First-principles data

crystal  case  functional  remark  result
BHI₂(a) → BHI(a) + I(a) on the Mo(321) facet  -  r²SCAN+rVV10//rev-vdW-DF2  the same calculation in rev-vdW-DF2 missed its lab check; no saddle, as the path falls straight to the products; further bonds break past the saddle; the top lies below the separated reactants or products  energy of the highest point on the proposed path relative to the adsorbed reactant -0.01 eV; highest energy on the proposed pathway, relative to the vapor-phase reactant -1.59 eV
the reaction Mo((CH3)3CNH2)(NH)* → Mo(NH)* + (CH3)3CNH2* on Mo/N-terminated β-Mo2N(001)  -  RPBE//rev-vdW-DF2  no saddle, and the path may rise further  energy of the highest point on the proposed path relative to the adsorbed reactant 0.79 eV
the reaction Al(CH3CH(CH2)CH3)2(Cp)* → Al(CH3CH(CH2)CH3)2* + (Cp)* on Al-terminated RuAl(100)  -  optB88-vdW//rev-vdW-DF2  the same calculation in rev-vdW-DF2 missed its lab check; no saddle, and the path may rise further  energy of the highest point on the proposed path relative to the adsorbed reactant 0.08 eV; highest energy on the proposed pathway, relative to the vapor-phase reactant -1.85 eV
Al(CH₃)Cl₂(a) → Al(CH₃)Cl(a) + Cl(a) on the Ru(0001) facet  -  RPBE//rev-vdW-DF2  a bond is so stretched that an adsorbate may be little more than its pieces; the path may not begin at the reactant's pose; no saddle, as the path falls straight to the products; the top lies below the separated reactants or products  energy of the highest point on the proposed path relative to the adsorbed reactant -0.02 eV
the reaction ScCp3* → ScCp2* + (Cp)* on Al/Sc-terminated Al3Sc(111)  -  optB88-vdW//rev-vdW-DF2  the same calculation in rev-vdW-DF2 missed its lab check; no saddle, as the path falls straight to the products  energy of the highest point on the proposed path relative to the adsorbed reactant 0.05 eV; highest energy on the proposed pathway, relative to the vapor-phase reactant -1.46 eV
Al(C₂H₅)₂I* ⟶ Al(C₂H₅)₂* + I* at the Al-terminated (110) facet of γ-phase TiAl  -  r²SCAN+rVV10//rev-vdW-DF2  the same calculation in rev-vdW-DF2 missed its lab check; no saddle was found on the path; the slab's lower magnetic state isn't used; a reactant or product has no intact minimum; further bonds break past the saddle  energy of the highest point on the proposed path relative to the adsorbed reactant 0.00 eV; highest energy on the proposed pathway, relative to the vapor-phase reactant -1.63 eV
the reaction Al(C2H5)2Br* → Al(C2H5)Br* + C2H5* on Al-terminated Al3Ta(110)  -  optB88-vdW//rev-vdW-DF2  the same calculation in rev-vdW-DF2 missed its lab check; no saddle was found on the path; the top lies below the separated reactants or products  energy of the highest point on the proposed path relative to the adsorbed reactant 0.03 eV; highest energy on the proposed pathway, relative to the vapor-phase reactant -1.70 eV
fragmentation of adsorbed CH₃NC(CH₂)NCH₃ into CH₃NCNCH₃ and CH₂ adspecies on Si-terminated CoSi₂(111)  -  RPBE//rev-vdW-DF2  no saddle, as the path falls straight to the products  energy of the highest point on the proposed path relative to the adsorbed reactant 0.99 eV
the reaction Si2H6* → SiH3SiH2* + H* on Ni/Si-terminated NiSi(111) precovered with 1.9 acac per nm²  1.54 nm² cell, acac: acetylacetonate  optB88-vdW//rev-vdW-DF2  the same calculation in rev-vdW-DF2 missed its lab check on clean surfaces' barriers; getting through the layer probably has a higher barrier; no saddle, as the path falls straight to the products  energy of the highest point on the proposed path relative to the adsorbed reactant 0.12 eV; proposed-path E_max relative to infinitely separated product adsorbates 1.08 eV; highest energy on the proposed pathway, relative to the vapor-phase reactant -0.46 eV
decomposition of surface-bound IrF₆ to surface-bound IrF₅ and F on Ir(111) with 11.6 coadsorbed Al atoms per nm²  supercell area of 1.03 nm²  rev-vdW-DF2  this method missed its lab check on clean surfaces' barriers; the surface itself rearranges; an adsorbed state may be short-lived; it may split as it lands; the search may have missed a lower arrangement of the layer; no saddle was found on the path; further bonds break past the saddle  energy of the highest point on the proposed path relative to the adsorbed reactant 0.00 eV
bond scission in SiBrCH₃* yielding SiCH₃* + Br* on hexagonal MoSi₂(10-11) terminated by Si atoms  -  r²SCAN+rVV10//rev-vdW-DF2  the same calculation in rev-vdW-DF2 missed its lab check; the surface itself rearranges; no saddle, as the path falls straight to the products; the top lies below the separated reactants or products  energy of the highest point on the proposed path relative to the adsorbed reactant -0.02 eV
reaction Co(tmeda)Cl2* → CoCl2* + tmeda* on Co/Si-terminated CoSi(100)  tmeda: tetramethylethylenediamine  r²SCAN+rVV10//rev-vdW-DF2  the same calculation in rev-vdW-DF2 missed its lab check; the energy of spin polarization is rev-vdW-DF2's; no saddle, and the path may rise further; the slab's lower magnetic state isn't used  energy of the highest point on the proposed path relative to the adsorbed reactant 0.16 eV; highest energy on the proposed pathway, relative to the vapor-phase reactant -3.02 eV
the reaction Ni(dmap)* → Ni* + dmap* on Si-terminated NiSi2(111)  dmap: 1-dimethylamino-2-propoxide  r²SCAN+rVV10//rev-vdW-DF2  the same calculation in rev-vdW-DF2 missed its lab check; no saddle was found on the path  energy of the highest point on the proposed path relative to the adsorbed reactant 0.64 eV
H transfer from adsorbed Si₂H₆ to the surface, leaving adsorbed SiH₃SiH₂, on Si-terminated C54-TiSi₂(111) already bearing 3.7 N(CH₃)₂ per square nanometer  supercell area of 1.36 nm²  optB88-vdW//rev-vdW-DF2  the same calculation in rev-vdW-DF2 missed its lab check on clean surfaces' barriers; an adsorbed state may be short-lived; it may split as it lands; the layer rearranges into a higher form than its reference, and a lower one may exist; the barrier may be far too high, as the top wasn't joined to the reactant; no saddle, as the path falls straight to the products  energy of the highest point on the proposed path relative to the adsorbed reactant 1.08 eV
decomposition of surface-bound O₃ to surface-bound O₂ and O on Rh(111) with 4.0 coadsorbed Cl atoms per nm²  supercell area of 1.01 nm²  rev-vdW-DF2  this method missed its lab check on clean surfaces' barriers; an adsorbed state may be short-lived; it may split as it lands; a stray imaginary mode, so a lower structure may lie near; no saddle was found on the path  energy of the highest point on the proposed path relative to the adsorbed reactant 0.12 eV
the reaction Co(CO)4* → Co(CO)3* + CO* on Al/Co-terminated CoAl(110)  -  optB88-vdW//rev-vdW-DF2  the same calculation in rev-vdW-DF2 missed its lab check; it probably has a faster way to split; no saddle, as the path falls straight to the products  energy of the highest point on the proposed path relative to the adsorbed reactant 0.06 eV; highest energy on the proposed pathway, relative to the vapor-phase reactant -3.71 eV